Relaxed structures from a DFT study of Au on Al's site at the Al core of the 90° Shockley partial in AlSb (F-43m)

They can include metastable forms and reference structures, such as a clean host or a free molecule. Learned potentials proposed many of the starting structures, and made any amorphous part.

The defect in the dipole's cell (Al287AuSb288), relaxed in r2SCAN:
576
Lattice="21.3824 -21.4636 0.0156 23.9224 21.4636 -0.0279 0 0 17.4789" pbc="T T T"
Sb 22.266 -18.339 0.023
Al 24.763 -17.429 0.04
Sb 17.076 -14.757 0.018
Sb 24.639 -14.752 0.019
Al 19.605 -13.859 0.02
Al 27.119 -13.796 0.013
Sb 11.964 -11.182 0.031
Sb 19.569 -11.179 0.009
Al 22.094 -10.281 0.007
Al 32.14 -6.744 0.018
Al 9.48 -6.53 0.039
Sb 32.201 -4.066 0.017
Al 4.233 -3.101 0.025
Al 1.322 0.462 0.008
Sb 38.591 3.082 0.018
Al 41.119 4.029 0
Sb 18.146 6.662 -0.011
Sb 25.682 6.729 -0.006
Sb 33.321 6.653 0.039
Al 20.653 7.577 -0.012
Al 28.223 7.628 0.004
Al 35.87 7.573 0.009
Sb 13.219 10.269 -0.013
Sb 20.713 10.254 -0.001
Sb 28.294 10.318 0.004
Al 15.723 11.124 0.023
Al 23.22 11.178 -0.006
Al 30.834 11.236 0.021
Sb 23.207 13.859 -0.006
Sb 30.864 13.943 0.011
Al 18.198 14.67 -0.011
Al 25.722 14.77 -0.004
Sb 25.631 17.45 -0.01
Al 20.569 18.311 -0.015
Sb 9.525 -3.799 0.062
Sb 3.911 -0.424 0.059
Sb 8.216 3.236 0.083
Al 33.294 3.949 0.09
Sb 15.705 13.783 0.07
Al 34.725 -3.276 0.213
Al 8.953 0.675 0.539
Sb 35.259 -0.666 0.738
Al 11.362 0.648 1.567
Sb 37.908 -0.668 1.938
Al 13.296 -6.661 2.149
Sb 13.393 -3.983 2.104
Sb 16.35 -0.465 2.128
Sb 31.339 -0.493 2.123
Sb 23.884 -0.441 2.146
Al 18.892 0.426 2.147
Al 26.448 0.475 2.094
Al 42.837 0.468 2.149
Sb 11.836 3.243 2.109
Al 14.331 4.059 2.128
Sb 18.497 -18.333 2.2
Al 21.01 -17.428 2.21
Sb 20.878 -14.755 2.201
Sb 28.33 -14.657 2.212
Al 15.76 -13.904 2.204
Al 23.388 -13.854 2.203
Sb 15.758 -11.204 2.194
Sb 23.346 -11.178 2.19
Sb 30.814 -11.124 2.184
Al 18.297 -10.292 2.195
Al 25.851 -10.264 2.192
Al 33.347 -10.348 2.182
Al 10.698 -10.232 2.216
Sb 33.344 -7.7 2.184
Sb 18.342 -7.603 2.189
Sb 25.883 -7.591 2.181
Sb 10.728 -7.519 2.215
Al 20.882 -6.707 2.183
Al 28.394 -6.704 2.178
Sb 5.54 -3.982 2.216
Sb 21.012 -4.025 2.178
Sb 28.495 -4.028 2.172
Al 38.275 -3.311 2.191
Al 31.009 -3.169 2.196
Al 15.981 -3.121 2.156
Al 23.551 -3.11 2.168
Sb 4.567 3.123 2.233
Sb 19.227 3.094 2.152
Sb 26.812 3.138 2.159
Al 37.184 3.889 2.201
Al 21.748 4.013 2.16
Al 29.396 4.007 2.174
Al 6.993 4.157 2.222
Sb 37.134 6.607 2.186
Sb 14.42 6.722 2.161
Sb 21.897 6.689 2.172
Sb 29.494 6.697 2.182
Al 16.927 7.572 2.173
Al 24.415 7.611 2.176
Al 32.053 7.569 2.23
Al 9.44 7.697 2.16
Sb 16.966 10.236 2.198
Sb 24.48 10.29 2.18
Sb 32.093 10.279 2.204
Al 19.462 11.143 2.183
Al 27.005 11.199 2.184
Sb 19.44 13.816 2.186
Sb 27.001 13.881 2.182
Al 21.933 14.736 2.178
Al 29.529 14.801 2.188
Sb 21.827 17.412 2.17
Al 24.32 18.33 2.169
Sb 23.99 21.006 2.157
Al 35.841 -6.858 2.297
Al 8.065 -2.994 2.251
Al 5.026 0.461 2.331
Sb 34.53 3.039 2.325
Sb 35.808 -4.207 2.425
Sb 7.563 -0.366 2.55
Al 33.79 0.459 2.655
Sb 12.524 -0.381 3.876
Al 38.933 0.449 4.24
Al 12.12 -3.005 4.262
Sb 41.527 -0.466 4.28
Sb 27.572 -0.441 4.319
Al 15.068 0.433 4.281
Al 22.636 0.455 4.346
Al 30.084 0.467 4.252
Sb 15.5 3.096 4.305
Sb 22.995 3.121 4.343
Al 18.009 3.988 4.34
Al 25.54 4.033 4.343
Al 10.671 4.177 4.314
Sb 10.687 6.823 4.322
Al 13.203 7.623 4.346
Al 20.569 18.327 4.349
Sb 22.235 -18.341 4.409
Al 24.725 -17.424 4.425
Sb 17.074 -14.772 4.381
Sb 24.616 -14.753 4.399
Al 19.603 -13.871 4.384
Al 27.102 -13.826 4.41
Sb 11.962 -11.193 4.392
Sb 19.573 -11.191 4.373
Sb 27.066 -11.165 4.386
Al 14.5 -10.266 4.378
Al 22.095 -10.289 4.374
Al 29.569 -10.292 4.374
Sb 14.533 -7.565 4.362
Sb 22.136 -7.61 4.362
Sb 29.575 -7.643 4.368
Al 32.101 -6.885 4.37
Al 17.087 -6.678 4.375
Al 24.652 -6.695 4.363
Al 9.453 -6.553 4.4
Sb 32.1 -4.249 4.357
Sb 39.502 -4.108 4.404
Sb 17.191 -3.99 4.385
Sb 24.776 -4.019 4.351
Sb 9.467 -3.825 4.411
Al 4.168 -3.133 4.391
Al 19.763 -3.118 4.363
Al 27.295 -3.113 4.351
Sb 3.726 -0.474 4.447
Sb 20.059 -0.447 4.38
Al 1.223 0.454 4.399
Sb 30.648 3.101 4.387
Sb 38.568 3.105 4.365
Sb 8.192 3.281 4.4
Al 41.115 4.015 4.352
Sb 33.314 6.64 4.443
Sb 18.14 6.664 4.359
Sb 25.68 6.714 4.355
Al 20.648 7.57 4.357
Al 28.22 7.614 4.362
Al 35.869 7.558 4.378
Sb 20.705 10.244 4.363
Sb 13.21 10.277 4.361
Sb 28.285 10.303 4.365
Al 15.727 11.098 4.391
Al 23.21 11.164 4.365
Al 30.824 11.22 4.38
Sb 15.722 13.749 4.439
Sb 23.187 13.84 4.364
Sb 30.84 13.924 4.371
Al 18.196 14.684 4.381
Al 25.697 14.742 4.363
Sb 25.583 17.416 4.358
Al 33.28 3.934 4.51
Al 34.523 -3.302 4.602
Al 8.717 0.681 4.781
Sb 34.016 -0.68 5.139
Al 11.084 0.658 5.83
Sb 31.354 -0.662 6.301
Sb 18.362 -7.605 6.542
Al 20.896 -6.706 6.545
Al 13.258 -6.611 6.538
Sb 28.448 -4.074 6.544
Sb 21.028 -4.029 6.533
Sb 13.301 -3.9 6.519
Al 30.965 -3.293 6.53
Al 23.563 -3.111 6.537
Sb 37.927 -0.513 6.481
Sb 23.875 -0.442 6.529
Al 42.782 0.449 6.496
Al 26.412 0.489 6.52
Sb 19.225 3.095 6.53
Sb 26.784 3.149 6.541
Sb 11.862 3.17 6.451
Al 14.355 4.033 6.504
Al 21.751 4.005 6.529
Al 29.354 4.033 6.545
Sb 14.416 6.701 6.522
Sb 21.895 6.684 6.541
Al 16.923 7.567 6.549
Al 24.414 7.595 6.541
Al 9.459 7.655 6.522
Sb 24.471 10.273 6.548
Sb 26.971 13.85 6.55
Al 21.931 14.739 6.548
Sb 21.821 17.418 6.54
Al 24.314 18.331 6.547
Sb 18.459 -18.349 6.577
Al 20.976 -17.441 6.591
Sb 20.859 -14.767 6.578
Sb 28.346 -14.701 6.598
Al 15.805 -13.867 6.57
Al 23.37 -13.865 6.584
Sb 15.783 -11.184 6.552
Sb 23.333 -11.19 6.566
Sb 30.823 -11.153 6.552
Al 18.317 -10.285 6.557
Al 25.835 -10.274 6.567
Al 33.343 -10.334 6.565
Al 10.695 -10.248 6.577
Sb 33.342 -7.68 6.576
Sb 25.865 -7.607 6.553
Sb 10.709 -7.537 6.576
Al 35.85 -6.852 6.634
Al 28.374 -6.735 6.552
Sb 5.471 -4.037 6.573
Al 38.241 -3.197 6.568
Al 7.98 -3.07 6.584
Al 15.906 -3.047 6.564
Sb 16.097 -0.365 6.644
Al 18.734 0.442 6.554
Sb 4.58 3.127 6.591
Al 37.281 4.007 6.586
Al 7.041 4.101 6.61
Sb 29.475 6.713 6.556
Sb 37.193 6.691 6.56
Al 32.031 7.592 6.599
Sb 16.962 10.231 6.576
Sb 32.08 10.289 6.572
Al 19.464 11.126 6.55
Al 26.994 11.171 6.551
Sb 19.448 13.793 6.553
Al 29.494 14.752 6.551
Sb 23.954 21.005 6.561
Sb 35.822 -4.198 6.715
Al 4.861 0.449 6.656
Sb 34.737 3.083 6.701
Sb 7.331 -0.464 6.751
Al 35.488 0.499 7.02
Sb 11.097 -0.465 8.288
Al 11.802 -3.053 8.62
Sb 27.751 -0.438 8.632
Al 39.17 0.44 8.624
Al 30.347 0.465 8.6
Sb 19.572 -11.189 8.745
Sb 27.088 -11.141 8.75
Al 14.503 -10.284 8.731
Al 22.094 -10.285 8.748
Al 29.595 -10.254 8.73
Sb 14.547 -7.592 8.691
Sb 22.139 -7.607 8.732
Sb 29.623 -7.589 8.736
Al 17.097 -6.701 8.719
Al 24.655 -6.69 8.736
Sb 39.497 -4.134 8.728
Sb 17.217 -4.02 8.697
Sb 24.79 -4.011 8.721
Al 19.778 -3.129 8.712
Al 27.312 -3.098 8.722
Sb 20.076 -0.46 8.689
Sb 41.679 -0.474 8.726
Al 22.623 0.459 8.694
Sb 8.292 3.114 8.745
Sb 22.983 3.122 8.724
Sb 30.682 3.121 8.703
Sb 15.593 3.247 8.716
Al 25.527 4.038 8.727
Al 41.116 4.02 8.749
Al 10.726 4.112 8.656
Al 18.086 4.067 8.722
Sb 18.182 6.724 8.735
Sb 25.665 6.712 8.735
Sb 10.697 6.768 8.689
Al 13.206 7.602 8.709
Al 20.683 7.608 8.73
Al 28.206 7.599 8.745
Al 35.869 7.568 8.745
Sb 13.212 10.254 8.721
Sb 20.722 10.276 8.74
Sb 28.259 10.279 8.744
Al 23.226 11.184 8.735
Sb 23.198 13.86 8.736
Sb 30.776 13.855 8.745
Al 18.197 14.667 8.731
Al 25.71 14.76 8.738
Sb 25.601 17.436 8.736
Al 20.571 18.308 8.735
Sb 22.247 -18.345 8.777
Al 24.742 -17.434 8.787
Sb 17.076 -14.768 8.761
Sb 24.631 -14.756 8.769
Al 19.603 -13.867 8.764
Al 27.114 -13.807 8.768
Sb 11.96 -11.188 8.764
Al 9.378 -6.683 8.767
Al 32.142 -6.749 8.754
Sb 32.204 -4.071 8.755
Sb 9.288 -4.005 8.773
Al 4.193 -3.117 8.776
Al 1.252 0.449 8.812
Sb 38.586 3.079 8.764
Al 33.294 3.947 8.827
Sb 33.319 6.649 8.776
Al 15.719 11.115 8.762
Al 30.795 11.17 8.761
Sb 15.703 13.776 8.81
Sb 3.807 -0.451 8.913
Al 8.641 0.421 8.865
Al 34.727 -3.279 8.952
Al 15.017 0.658 8.974
Sb 35.257 -0.668 9.476
Al 12.655 0.679 10.092
Sb 13.333 -3.937 10.74
Sb 37.9 -0.671 10.683
Al 13.277 -6.638 10.845
Sb 23.911 -0.442 10.848
Al 26.465 0.476 10.817
Sb 11.908 3.184 10.826
Sb 20.878 -14.757 10.948
Sb 28.364 -14.72 10.929
Al 15.756 -13.91 10.939
Sb 15.758 -11.213 10.92
Sb 23.347 -11.18 10.932
Sb 30.821 -11.149 10.904
Al 33.348 -10.354 10.918
Al 18.298 -10.303 10.924
Al 25.85 -10.262 10.932
Sb 33.344 -7.706 10.922
Sb 18.35 -7.619 10.905
Sb 25.883 -7.589 10.92
Sb 10.719 -7.541 10.942
Al 20.887 -6.714 10.911
Al 28.393 -6.699 10.915
Sb 21.028 -4.035 10.892
Sb 28.495 -4.024 10.91
Al 38.273 -3.313 10.933
Al 31.009 -3.17 10.933
Al 15.962 -3.096 10.868
Al 23.563 -3.109 10.897
Sb 16.433 -0.456 10.938
Sb 31.334 -0.493 10.859
Al 18.954 0.432 10.927
Al 42.842 0.469 10.932
Sb 4.619 3.115 10.949
Sb 19.237 3.106 10.919
Sb 26.815 3.139 10.898
Al 37.179 3.889 10.943
Al 21.756 4.019 10.917
Al 29.397 4.005 10.914
Al 7.076 4.077 10.9
Al 14.355 4.148 10.878
Sb 37.129 6.607 10.926
Sb 21.902 6.695 10.918
Sb 29.492 6.693 10.923
Sb 14.436 6.791 10.917
Al 16.949 7.602 10.923
Al 24.419 7.613 10.921
Al 9.461 7.666 10.86
Sb 16.975 10.259 10.943
Sb 24.48 10.293 10.923
Sb 32.089 10.268 10.946
Al 19.473 11.157 10.927
Al 27.003 11.198 10.928
Sb 19.447 13.827 10.931
Sb 26.995 13.882 10.927
Al 21.941 14.743 10.927
Al 29.524 14.792 10.935
Sb 21.836 17.418 10.921
Al 24.331 18.334 10.93
Sb 18.499 -18.334 10.953
Al 21.013 -17.43 10.964
Al 23.388 -13.857 10.95
Al 10.698 -10.249 10.955
Al 35.84 -6.861 11.037
Sb 5.527 -3.984 10.963
Al 8.059 -3.044 11.006
Al 32.052 7.562 10.972
Sb 23.998 21.008 10.984
Al 5.173 0.469 11.06
Sb 34.526 3.038 11.065
Sb 35.805 -4.209 11.166
Sb 7.802 -0.363 11.26
Al 33.784 0.458 11.391
Sb 12.512 -0.487 12.581
Sb 14.538 -7.573 13.049
Al 12.142 -3.103 12.986
Sb 41.51 -0.466 13.036
Al 30.083 0.467 12.989
Al 38.92 0.452 12.984
Al 10.731 4.187 13.032
Sb 10.707 6.834 13.033
Sb 22.282 -18.339 13.147
Sb 17.071 -14.767 13.122
Sb 24.638 -14.762 13.134
Al 19.601 -13.867 13.125
Al 27.128 -13.845 13.121
Sb 11.961 -11.192 13.137
Sb 19.57 -11.189 13.111
Sb 27.076 -11.179 13.111
Al 14.5 -10.27 13.095
Al 22.094 -10.288 13.112
Al 29.575 -10.297 13.093
Sb 22.134 -7.609 13.098
Sb 29.574 -7.646 13.099
Al 32.1 -6.885 13.107
Al 17.098 -6.707 13.085
Al 24.65 -6.692 13.1
Al 9.466 -6.581 13.139
Sb 32.096 -4.25 13.096
Sb 39.502 -4.105 13.147
Sb 17.222 -4.03 13.055
Sb 24.776 -4.016 13.088
Sb 9.495 -3.866 13.147
Al 19.792 -3.134 13.075
Al 27.296 -3.112 13.09
Sb 20.208 -0.476 13.08
Sb 27.571 -0.439 13.055
Al 15.078 0.42 13.068
Al 22.736 0.457 13.072
Sb 15.453 3.099 13.067
Sb 23.017 3.128 13.09
Sb 30.649 3.1 13.128
Sb 38.565 3.109 13.107
Sb 8.269 3.267 13.118
Al 17.978 3.984 13.095
Al 25.555 4.042 13.087
Al 41.113 4.02 13.095
Sb 18.139 6.664 13.108
Sb 25.688 6.722 13.099
Al 20.649 7.574 13.101
Al 28.227 7.62 13.105
Al 35.867 7.56 13.121
Al 13.21 7.653 13.103
Sb 13.212 10.301 13.11
Sb 20.713 10.251 13.106
Sb 28.289 10.31 13.109
Al 15.732 11.108 13.137
Al 23.219 11.177 13.11
Al 30.827 11.222 13.122
Sb 23.208 13.856 13.11
Sb 30.848 13.925 13.114
Al 18.198 14.689 13.125
Al 25.722 14.767 13.115
Sb 25.631 17.446 13.113
Al 20.569 18.331 13.095
Al 24.781 -17.434 13.153
Al 4.231 -3.105 13.162
Sb 3.948 -0.426 13.247
Al 1.369 0.468 13.165
Sb 33.314 6.641 13.187
Sb 15.724 13.757 13.183
Al 34.518 -3.3 13.342
Al 33.278 3.935 13.251
Al 9.149 0.757 13.419
Sb 34.007 -0.679 13.878
Au 11.336 0.66 14.66
Sb 31.345 -0.663 15.042
Sb 13.397 -3.981 15.207
Al 15.99 -3.119 15.247
Sb 16.39 -0.463 15.217
Sb 37.908 -0.512 15.217
Al 18.933 0.43 15.229
Al 42.807 0.46 15.218
Al 9.473 7.678 15.237
Sb 18.477 -18.338 15.309
Al 21 -17.436 15.32
Sb 20.867 -14.761 15.313
Sb 28.369 -14.685 15.318
Al 15.802 -13.857 15.307
Al 23.381 -13.864 15.314
Sb 15.777 -11.172 15.286
Sb 23.335 -11.188 15.301
Sb 30.826 -11.134 15.279
Al 18.315 -10.284 15.295
Al 25.84 -10.277 15.292
Al 33.345 -10.318 15.311
Al 10.702 -10.234 15.326
Sb 33.341 -7.668 15.319
Sb 18.358 -7.606 15.277
Sb 25.863 -7.608 15.288
Sb 10.733 -7.52 15.326
Al 13.301 -6.663 15.252
Al 20.894 -6.709 15.283
Al 28.374 -6.741 15.287
Sb 28.443 -4.077 15.284
Sb 5.602 -3.951 15.331
Sb 21.03 -4.033 15.268
Al 30.96 -3.295 15.269
Al 38.236 -3.193 15.307
Al 23.566 -3.113 15.277
Sb 23.909 -0.446 15.282
Al 26.435 0.49 15.268
Sb 4.639 3.13 15.327
Sb 19.237 3.098 15.264
Sb 26.796 3.152 15.283
Sb 11.715 3.264 15.275
Al 14.252 4.009 15.258
Al 21.761 4.019 15.269
Al 29.362 4.04 15.288
Al 37.277 4.011 15.326
Al 7.084 4.121 15.337
Sb 14.4 6.687 15.273
Sb 21.906 6.696 15.282
Sb 29.483 6.721 15.298
Sb 37.191 6.695 15.302
Al 16.907 7.559 15.293
Al 24.427 7.615 15.284
Al 32.036 7.603 15.343
Sb 16.961 10.226 15.32
Sb 24.492 10.296 15.291
Sb 32.089 10.302 15.315
Al 19.463 11.124 15.292
Al 27.019 11.209 15.295
Sb 19.454 13.793 15.293
Sb 27.024 13.897 15.295
Al 21.937 14.744 15.289
Al 29.559 14.821 15.304
Sb 21.835 17.424 15.279
Al 24.331 18.34 15.287
Sb 23.993 21.015 15.27
Al 35.849 -6.846 15.375
Al 8.155 -2.98 15.361
Al 5.266 0.5 15.411
Sb 34.735 3.086 15.441
Sb 35.818 -4.194 15.454
Sb 7.938 -0.296 15.622
Al 35.475 0.501 15.761
Sb 12.629 -0.356 16.95
Al 39.167 0.443 17.348
Al 30.345 0.464 17.347
Sb 14.555 -7.596 17.447
Sb 17.232 -4.032 17.446
Al 12.187 -2.96 17.387
Sb 20.12 -0.469 17.441
Sb 41.675 -0.472 17.432
Sb 27.749 -0.441 17.389
Al 15.147 0.418 17.385
Al 22.653 0.46 17.445
Sb 15.49 3.093 17.422
Sb 30.683 3.121 17.445
Al 18 3.986 17.445
Sb 10.68 6.881 17.449
Sb 27.089 -11.133 17.48
Al 14.509 -10.283 17.479
Al 29.598 -10.255 17.469
Sb 22.132 -7.601 17.477
Sb 29.623 -7.589 17.475
Al 17.105 -6.709 17.465
Al 24.652 -6.692 17.476
Sb 39.496 -4.131 17.463
Sb 24.782 -4.012 17.468
Al 19.79 -3.136 17.454
Al 27.307 -3.102 17.465
Sb 22.997 3.127 17.458
Al 25.539 4.05 17.465
Al 10.636 4.253 17.469
Al 13.21 7.62 17.455
